Calculated properties

According to HSEsol, PdPtS2 (Pmmm) has a calculated minimum direct band gap of 1.28 eV, a calculated band gap with SOC of 0.98 eV, a density ρ of 8.33 g/cc and an energy relative to competing phases of 1 meV per atom.

According to r²SCAN+rVV10, Br₄H₈N₂ (P222₁) has a calculated minimum direct band gap of 2.14 eV.

At the r²SCAN level, CdNa₂S₂ (Pccn) shows a calculated minimum direct band gap of 2.37 eV.

At the HSE level, CuI (C2/m) shows a calculated minimum direct band gap of 0.40 eV. Experiment gives CuI (sphalerite, F-43m) a band gap of 2.95 eV (298 K, direct).

At the HSE level, Sr2As2O3Se2 (C2/c) shows a calculated minimum direct band gap of 2.97 eV.

At the HSE level, zircon-type LuO₄P (I4₁/amd) shows a calculated minimum direct band gap of 7.99 eV, a density ρ of 6.46 g/cc and an energy relative to competing phases of -171 meV per atom. Measurements on it find a band gap of 8.27 eV (approximate value) and a density of 6.5 g/cm³ (single crystal, Ce-activated).

According to r²SCAN, CdS₂ (Pnnm) has a calculated minimum direct band gap of 1.45 eV.

According to GGA-PBE, natisite-type Li₂O₅SiV has a calculated minimum direct band gap of 1.10 eV.

According to HSE, In₃Rb₂ (I4/mmm) has a calculated minimum direct band gap of 0.50 eV.

According to HSE, AlLiO₈S₂ (C2/m) has a calculated minimum direct band gap of 8.09 eV and a density ρ of 2.70 g/cc.

According to r²SCAN+U, Co3OF4 (Cmcm) has a calculated minimum direct band gap of 3.25 eV.

According to HSE, tetragonal perovskite NO₂SrTa has a calculated minimum direct band gap of 2.04 eV, a density ρ of 8.11 g/cc and an energy relative to competing phases of 49 meV per atom. Measurements on NO2SrTa (I4/mcm) find a band gap of 2.2 eV (perovskite).